First-principles data

Q: What does transition-state theory on rev-vdW-DF2//r2SCAN+rVV10 (no better than guessing on published processes) give for the initial uptake of MoO2Cl2 after the inhibitor acetylacetone (enol) (100 Pa; a layer with a one-molecule gap in each cell wherever it stays) on W(110) (clean) vs. a-HfO2 (6.7 OH nm⁻²) (10 Pa precursor partial pressure) (remark: this method missed its lab check on sticking probabilities; first steps on ideal surfaces, not a film's selectivity; one patch of a glass that a learned potential made; this approach missed its lab check on selectivity; uptake on HfO2 is rough; uptake on W(110) may be too high)?
A: The orders of magnitude by which uptake on W(110) is faster than on HfO2 at 250 °C is 0.9.